Mg2SiSe4 (Fd-3m) / PET-MAD-S 1.6 (machine-learned potential) / volume: 22 Å³/atom
MgLa4Zn (P4/mmm), neutral Mg-on-Zn antisite, 24-atom cell, from the pure elements / LDA (remark: doubtful: it includes the strain energy of another functional's geometry) / defect formation energy: 0.3 eV